DFT results

| Compound | Symmetry | System | Method | Remark | Result | measured |
|---|---|---|---|---|---|---|
| AsNbP3W | No. 8 | - | revPBE | - | D(E) averaged from about 0.2 eV below to about 0.2 eV above E_F 0.401 states/eV per atom | - |
| MnSe | No. 194 | (11-20) in-plane biaxial strain of +3.6%, no out-of-plane cell relaxation | GGA-PBEsol | not the ground state | D(E) averaged from about 0.2 eV below to about 0.2 eV above E_F 0.637 states/eV per atom; mean magnitude of the group velocity on the Fermi surface 4.033 10⁵ m/s; spin polarization near the Fermi level 4.98 %; maximum site-projected spin moment 3.866 Bohr magnetons; strain energy 12.83 meV/atom; avg. in-plane stress (+ = tension) 3.617 GPa | - |
| NbO6Sr2Ti | No. 123 | (110) in-plane biaxial strain of +2.4%, no out-of-plane cell relaxation | GGA-PBEsol | - | D(E) averaged from about 0.2 eV below to about 0.2 eV above E_F 0.223 states/eV per atom; strain energy 18.01 meV/atom; avg. in-plane stress (+ = tension) 9.460 GPa | - |
| FeIrNiPt | No. 10 | - | r²SCAN | not the ground state | D(E) averaged from about 0.2 eV below to about 0.2 eV above E_F 0.661 states/eV per atom; mean magnitude of the group velocity on the Fermi surface 4.275 10⁵ m/s; spin polarization near the Fermi level -40.41 %; maximum site-projected spin moment 3.230 Bohr magnetons | - |
| Pt | No. 225 | - | GGA-PBEsol | - | D(E) averaged from about 0.2 eV below to about 0.2 eV above E_F 1.779 states/eV per atom; mean magnitude of the group velocity on the Fermi surface 4.308 10⁵ m/s; direction-averaged Drude plasma frequency 8.941 eV; mean ρ_0 × λ over crystal directions 3.419 10⁻¹⁶ Ω m² | plasma energy = 5.15 eV (fcc, optical) |
| MoNb | No. 123 | - | GGA-PBE | doubtful | D(E) averaged from about 0.2 eV below to about 0.2 eV above E_F 0.675 states/eV per atom; mean magnitude of the group velocity on the Fermi surface 6.991 10⁵ m/s | - |
| RhNiCuAl3 | P4mm | - | GGA-PBEsol | - | D(E) averaged from about 0.2 eV below to about 0.2 eV above E_F 0.307 states/eV per atom | - |
| AlCrN2Ti4 | No. 187 | uniaxial strain ε = +0.5% along [0001] | r²SCAN | - | D(E) averaged from about 0.2 eV below to about 0.2 eV above E_F 0.540 states/eV per atom; spin polarization near the Fermi level 13.17 %; maximum site-projected spin moment 2.920 Bohr magnetons | - |
| AuPdSn2 | P-3m1 | on the lattice of AuInSn2 | GGA-PBE | - | D(E) averaged from about 0.2 eV below to about 0.2 eV above E_F 0.449 states/eV per atom; mean magnitude of the group velocity on the Fermi surface 8.172 10⁵ m/s | - |
| ordered W0.875Mo0.125 | No. 12 | (001) in-plane biaxial strain of +1.5%, no out-of-plane cell relaxation | GGA-PBE | - | D(E) averaged from about 0.2 eV below to about 0.2 eV above E_F 0.501 states/eV per atom; strain energy 14.49 meV/atom; avg. in-plane stress (+ = tension) 9.599 GPa | - |
| β1-AlCu3 | - | - | GGA-PBEsol | - | D(E) averaged from about 0.2 eV below to about 0.2 eV above E_F 0.269 states/eV per atom; mean magnitude of the group velocity on the Fermi surface 11.72 10⁵ m/s; direction-averaged Drude plasma frequency 9.140 eV; mean ρ_0 × λ over crystal directions 7.095 10⁻¹⁶ Ω m² | - |
| AlPd | No. 221 | at the lattice parameters of PdIn | MS2 | - | D(E) averaged from about 0.2 eV below to about 0.2 eV above E_F 0.358 states/eV per atom; mean magnitude of the group velocity on the Fermi surface 9.440 10⁵ m/s | - |
| B2 CuSc | - | - | PBEsol+SOC | - | D(E) averaged from about 0.2 eV below to about 0.2 eV above E_F 0.666 states/eV per atom; mean magnitude of the group velocity on the Fermi surface 4.952 10⁵ m/s | - |
| CSi | No. 194 | - | LDA | - | D(E) averaged from about 0.2 eV below to about 0.2 eV above E_F 0.117 states/eV per atom | - |
| Ag2Ni3PdSn2 | No. 6 | (010) in-plane biaxial strain of +1.5%, no out-of-plane cell relaxation | GGA-PBE | - | D(E) averaged from about 0.2 eV below to about 0.2 eV above E_F 0.612 states/eV per atom; strain energy 5.054 meV/atom; avg. in-plane stress (+ = tension) 3.465 GPa | - |
| Nb2Se6Ta | - | freestanding sheet | GGA-PBE | - | D(E) averaged from about 0.2 eV below to about 0.2 eV above E_F 0.643 states/eV per atom | - |